DFT results

1. wurtzite ZnO(10-10) face after fluorination to 11.9 F atoms per nm², surface Zn atom (bonded to 2 F and O, and to Cl of the adsorbate; 1.3 Å below the adsorbate-free surface's top heavy atom) beside reacted HCl (split into Cl (on Zn) and H (on O)), at a coverage of 0.75/nm²: HSE06 ΔSCF on r2SCAN+rVV10 geometries (remark: its lab check passed, but had no case like this; the surface is metastable, as it has a lower form; other products may be lower) ΔEB(Zn 2p3/2) relative to the substrate line 0.97 eV